formula	system	functional	remark	result
amorphous In-Zn-O with In:Zn = 1:2	O atom (neighbours Zn at 2.05 Å (which has 4 O), Zn at 2.07 Å (4 O), Zn at 2.07 Å (5 O), In at 2.16 Å (5 O)), non-defective cell, melt-quench realization 6, spectrum broadened by 1 eV, photon energies calibrated using the experimental ZnO peak	r²SCAN with half a core hole	such values missed their lab check; a learned potential made the glass	leading-edge position of the O K-edge XAS at σ_abs = 0.25 Mb 531.23 eV; O K-edge XAS intensity-weighted average energy (IWAE, 528–548 eV) 538.64 eV; position of the 1st of 4 absorption peaks at the O K edge 534.5 eV; position of the 2nd of 4 oxygen K-edge absorption peaks 536.8 eV; O K-edge XANES peak position (peak 3 of 4) 543.4 eV; energy position of peak 4 of 4 in the O K-edge X-ray absorption near-edge structure 547.4 eV
wurtzite GaN	Mg_Ga-Be_Ga, net magnetization 1 μB (q = -1), 0 μB (q = -2)	HSE06 hybrid DFT	the pair isn't bound at some charges; such values missed their lab check	effective phonon frequency ħΩ for charge state -1 in the -1/-2 configuration coordinate diagram 41 meV; energy released on relaxing charge state -2 from the equilibrium geometry of charge state -1 to its own 0.69 eV; Huang–Rhys factor S for relaxation in charge state -2 from the geometry of charge state -1 13; effective phonon frequency ħΩ for charge state -2 in the -1/-2 configuration coordinate diagram 49 meV; emission bandwidth at 0 K for electron capture by a center of charge -1 0.48 eV
initially bare GaAs(110), after adsorbing 4.4 Br per nm²	removal of one surface atom as GaBr(g), 1.35 nm² cell	r²SCAN+rVV10	not checked against measurements; a rebuilt layer, which a real surface needn't reach; an upper bound	energy of removal at the most favourable site found, using surface ligands where any are needed 3.52 eV
Nb(CH3)3Cl2(ads) → Nb(CH3)3Cl(ads) + Cl(ads) on NbSi2(10-12) (Si termination, I precoverage 5.2 nm⁻²)	surface cell area 1.53 nm²	rev-vdW-DF2	this method missed its lab check on clean surfaces' barriers; the surface itself rearranges; the layer rearranges into a higher form than its reference, and a lower one may exist; it binds differently on the clean surface	ΔETS relative to the clean surface (gas-phase reference for both) 2.63 eV
Sr-Ta co-doped m-HfO2 (P21/c), 3.12 cat% Sr and 6.25 cat% Ta	cell and ions relaxed to zero stress, single Hf29Ta2SrO64 SQS cell	r²SCAN+rVV10	not checked against measurements	relative energy with respect to the ferroelectric Pca2_1 phase -38.1 meV per formula unit
bare molybdenum (110) substrate	band of the symmetric Mo-C stretch of CH bonded to two C and two Mo (mixed with the Mo-C stretch of CH bonded to two C and Mo; skeletal bend at CH bonded to two C and two Mo; one mode per cell) at the reacting site before the step C5H5* → C5H4* + H* (earlier: Cp is adsorbed alone), cell area 1.1 nm²	rev-vdW-DF2	-	average length of the stretching bonds 2.370 Å
hydroxylated α-cristobalite SiO2(101) (4.9 OH/nm², single silanols)	etch step (*O)3Si(CF3) + HCl(g) → (*O)3SiCl + CHF3(g) (HCl replacing CF3), 1.63 nm² surface cell	transition-state theory on rev-vdW-DF2//r²SCAN+rVV10	r2SCAN+rVV10 missed its lab check on barriers	log10 of the rate constant in s⁻¹ for reaction from the adsorbed state at 25 °C -31.2; log10 of the rate constant in s⁻¹ for reaction from the adsorbed state at 250 °C -12.5; log10 of the rate constant in s⁻¹ for reaction from the adsorbed state at 600 °C -2.5
a 5-atom Ru cluster on Si(111), with one CH3 on each top Si atom	lowest flat-lying form	r²SCAN+rVV10	may include a change of the surface itself; an atom lies within the surface; the lowest form lies wholly beneath the top layer; the flat form isn't level	r_min(Ru-Ru) within the cluster 2.74 Å; d_min(Si_surf) 2.30 Å; Σm_Hirshfeld over the cluster atoms (spin only) 0.1 μ_B; metal–support adhesion energy of the whole cluster, with the free cluster held in its adsorbed shape (positive if bound) 22.34 eV